Simulation summary

## BaFe2PAs(100) [I4mm], film 7.7 angstroms in thickness
DFT (PBEsol) results
remark: doubtful
workfunction: 3.82 eV

## Ti2NbN3(001) [I4/mmm], film 6.4 angstroms in thickness
DFT (PBE) results
workfunction: 3.16 eV